## Hf3Ni3As4 in I-43d, at 300 K
r²SCAN results
frequency ω at which the normalized cumulative κL reaches 50%: 37 1/cm
frequency ω at which the normalized cumulative κL reaches 90%: 119 1/cm

## Mg3MoO6 in R3, at 600 K
r²SCAN results
frequency ω at which the normalized cumulative κL reaches 50%: 82 1/cm
frequency ω at which the normalized cumulative κL reaches 90%: 245 1/cm

## Sr3CuIrO6 in C2/c, at 300 K
r²SCAN results
frequency ω at which the normalized cumulative κL reaches 50%: 62 1/cm
frequency ω at which the normalized cumulative κL reaches 90%: 149 1/cm

## NbNi3 in Pmmn, at 600 K
r²SCAN results
frequency ω at which the normalized cumulative κL reaches 50%: 123 1/cm
frequency ω at which the normalized cumulative κL reaches 90%: 210 1/cm